Calculated properties

- Re (space group P63/mmc), stretched along [10-10], otherwise unconstrained: RPBE (remark: in r2SCAN the structure is unstable, or nearly so, even before it's strained) true tensile stress (at 15% tensile strain) 38.3 GPa, true tensile stress (at 17.5% tensile strain) 41.2 GPa, true tensile stress (at 20% tensile strain) 42.9 GPa, true tensile stress (at 22.5% tensile strain) 43.5 GPa, true tensile stress (at 25% tensile strain) 43.4 GPa, true tensile stress (at 27.5% tensile strain) 41.6 GPa